Simulation summary

| compound | case | functional | remark | (+1/0) defect level below the bottom of the conduction band [eV] | (+1/0) defect level above the top of the valence band [eV] |
|---|---|---|---|---|---|
| amorphous InGaZnO4 with one O atom replaced by N | at an O site originally bonded to In at 2.06 Å, Zn at 2.16 Å, In at 2.21 Å, In at 2.24 Å | r²SCAN | a learned potential made the glass; not checked against measurements, and a related check on crystals missed; a single hole may be bound too weakly; one site in one model; the holes would rather be in the valence band | 1.49 | -0.04 |